PBEsol on HSE06 geometries gives Os on Ga's site in zinc-blende GaAs (F-43m) (charge 0, spin 1/2, about C3v symmetry, nucleus: Ga with 4 As at 2.45 Å, 8.09 Å from the atom with the most spin, mean of 3 alike) (remark: sensitive to the k-mesh; the isotropic part lacks core polarization) a Fermi contact term for ⁶⁹Ga of 46.9 MHz and an anisotropic part (A∥ − a_iso)/2 of the ⁶⁹Ga hyperfine interaction of 0.92 MHz. RPBE + harmonic transition-state theory on rescaled rev-vdW-DF2 geometries and vibrations predicts that P diffusion toward the bulk at the Sc-terminated ScSi(010) surface (axes c < a < b, 1.7 P atoms/nm², from its most stable site on the surface to that 2.15 to 4.3 Å deep) (remark: not checked against measurements; run without spin, though it may be magnetic; the saddle leads to a state with a displaced host atom) has a log₁₀(k/s⁻¹) at 200 °C of -27.5, a log₁₀(k/s⁻¹) at 300 °C of -20.6 and a log₁₀(k/s⁻¹) at 400 °C of -15.7.